Calculated properties

Calculations on CrNiCo4Al2 (R-3m) with SevenNet-0 (machine-learned potential) yield a B0 of 178 GPa.

With PBEsol, we obtain for La4SbAs2Te (P2/m) a B0 of 66 GPa.

Calculations on Sr4In6O12S (I-43m) with PBEsol yield a B0 of 66 GPa.

With rev-vdW-DF2, we obtain for CdTeSe2 (C2/m) a B0 of 48 GPa.

Calculations on LiScSe2 (P3m1) with r2SCAN yield a B0 of 46 GPa.

With PBEsol, we obtain for GaB2NP2 (P3m1) (constrained to the GaB2NAs2 lattice) a B0 of 102 GPa.

Calculations on FeS (P6_3/mmc) with r2SCAN yield a B0 of 170 GPa. In the lab, FeS (troilite, P-62c) shows a bulk modulus of 82 GPa (single crystal, diamond-anvil XRD).

With PET-OMat-S (machine-learned potential), we obtain for ScRh (P4/mmm) a B0 of 135 GPa.

With HSE06, we obtain for Ti2NiAl3 (R-3m) (constrained to the Hf2NiAl3 lattice) a B0 of 88 GPa.

Calculations on Tl2Se5 (C2/m) with PET-MAD-S 1.6 (machine-learned potential) yield a B0 of 24 GPa.

With SevenNet-0 (machine-learned potential), we obtain for Na3CrO4 (I-42m) a B0 of 37 GPa.

With SevenNet-l3i5 (machine-learned potential), we obtain for CoAl2SO8 (Cmmm) a B0 of 159 GPa.

Calculations on Cd8Al (I4/mmm) with PBEsol yield a B0 of 61 GPa.

With PBEsol, we obtain for PdCu4Ag2In2 (C2/m) a B0 of 130 GPa.

With MACE-MPA-0 (machine-learned potential), we obtain for Rh2CuAl4 (R-3m) a B0 of 145 GPa.

With PET-OMat-S (machine-learned potential), we obtain for In4NAs3 (P3m1) a B0 of 55 GPa.

Calculations on Ta4Ru5Ag (C2/m) with PET-MAD-S 1.6 (machine-learned potential) yield a B0 of 215 GPa.

Calculations on BaFeCoO6 (P312) (at 1.5 GPa) with PBEsol yield a B0 of 111 GPa.

Calculations on Be2HgZnS4 (Cm) with MACE-MPA-0 (machine-learned potential) yield a B0 of 71 GPa.

Calculations on YbBiO4 (I4_1/amd) with HSE06 (remark: doubtful: the cell is unstable against strain in DFT) yield a B0 of 130 GPa.

With MACE-MPA-0+D3(BJ) (machine-learned potential), we obtain for NaS2TaO7 (Cmcm) a B0 of 36 GPa.

With PET-MAD-S 1.6+D3(BJ) (machine-learned potential), we obtain for Cs2Na3Br5 (C2/m) a B0 of 18 GPa.

With PBEsol, we obtain for UPdSn (P6/mmm) a B0 of 120 GPa.

Calculations on Sc4SnC2Se (P-6m2) with PET-OMat-S (machine-learned potential) yield a B0 of 98 GPa.